Simulation summary

| compound | space group | case | theory | remark | ΔE_f [eV] |
|---|---|---|---|---|---|
| Zn3Ir3Mg2 | Amm2, no. 38 | neutral iridium vacancy (V_Ir) (site 1 of 2), 24-atom cell, chemical potentials of the pure elements | DFT-LDA | doubtful: it includes the strain energy of another functional's geometry | 1.5 |
| HfSnO4 | P-421m | neutral Sn-on-Hf antisite, 24-atom cell, from the pure elements | MACE-MPA-0 (machine-learned potential) | - | 5.5 |
| WTaSe3Te | Imm2, no. 44 | neutral tungsten vacancy (V_W), 24-atom cell, chemical potentials of the pure elements | r²SCAN | doubtful: it includes the strain energy of another functional's geometry | 3.0 |
| In3RuY2 | P63/mmc, no. 194 | neutral ruthenium interstitial (Ru_i), 36-atom cell, chemical potentials of the pure elements | WC | doubtful: it includes the strain energy of another functional's geometry | 1.8 |